First-principles data

Task: estimate the DFT (LDA) result for Mn$_2$B$_2$Si in No. 65 (-2.4% biaxial strain in the (001) plane).
Answer: density of states within about 0.2 eV of the Fermi energy 0.601 states/eV per atom, energy relative to the unstrained structure 20.94 meV atom⁻¹ and average in-plane stress (tensile positive) -16.84 GPa

Task: estimate the r2SCAN-L result for LiAg$_2$Si in No. 225.
Answer: density of states within about 0.2 eV of the Fermi energy 0.253 states/eV per atom and Fermi-surface average of v$_F$ 10.44 10⁵ m/s

Q: What does DFT-r2SCAN give for Au2Ga2S3Se in R3m?
A: The density of states within about 0.2 eV of the Fermi energy is 0.283 states/eV per atom.

Task: estimate the DFT-PBEsol result for TaNi2In in Fm-3m.
Answer: density of states within about 0.2 eV of the Fermi energy 0.585 states/eV per atom, Fermi-surface average of v$_F$ 3.686 10⁵ m/s, G$_{VRH}$ 60.28 GPa, Hill-averaged Young's modulus 164.0 GPa, c$_{11}$ 234.6 GPa and c$_{12}$ 176.8 GPa